Simulation summary

r2SCAN run on the Σ19 (32-50)[0001] symmetric tilt grain boundary in hcp Ru (remark: a lower structure may exist) finished: minimum Ru-Ru distance = 2.37 Å